DFT results

## Ge2 Si4 Ta3 (#5), uniaxial strain ε = +2% along [100]
PW91+SOC results
theoretical band-gap energy: 0.00 eV

## Ba1 Mn1 O5 Y2 (#71), uniaxial strain ε = -0.8% along [100]
PBEsol results
near-Fermi-level density of states (DOS, window half-width ≈ 0.2 eV): 0.224 states/eV per atom
DOS spin polarization near E_F: -47.80 %
maximum spin magnetic moment on a single atom: 3.684 μ_B